Simulation summary

Compound  Case  Functional  TS bond length of the new H-C bond [Å]  TS bond length of the new La-O bond [Å]  Saddle-point distance R(O···H) of the bond broken in the reaction [Å]  La-C distance at the transition state (a bond that the reaction breaks, shortest of 5) [Å]  La-C distance at the transition state (a bond that the reaction breaks, longest of 5) [Å]  Lower bound for the imaginary frequency ν‡ at the saddle point [cm⁻¹]
α-cristobalite SiO₂(101) slab with 4.9 single Si–OH groups per square nanometer of surface  reaction O-H* + LaCp3 → O-La(C5H5)2* + CpH (first ligand exchange), cell area 1.63 nm²  r2SCAN+rVV10  1.34  2.41  1.30  2.93  3.00  1078